Cl-terminated Si(001)-(2×1), neutral Ge atom on Si's site, surface supercell of 2.36 nm²; r2SCAN+rVV10; mean length of the Ge atom's bonds to the host (in the top atomic layer) 2.42 Å; mean length of the Ge atom's bonds to the host (in the second atomic layer) 2.40 Å; mean length of the Ge atom's bonds to the host (in the third atomic layer (between the dimer rows)) 2.41 Å; mean length of the Ge atom's bonds to the host (in the third atomic layer (under a dimer row)) 2.38 Å; mean length of the Ge atom's bonds to the host (in the fourth atomic layer (between the dimer rows)) 2.41 Å; mean length of the Ge atom's bonds to the host (in the fourth atomic layer (under a dimer row)) 2.37 Å